formula  space group  method  result
monoclinic TiSn₉O₂₀  #12  hybrid DFT (HSE06)  theoretical Eg (with SOC) 3.26 eV
triclinic ordered In₀.₂₅Ga₁.₇₅O₃  #2  r2SCANh  theoretical Eg (with SOC) 3.78 eV; mass density 6.091 g cm⁻³; decomposition energy ΔEd (compound minus competing phases) 7 meV atom⁻¹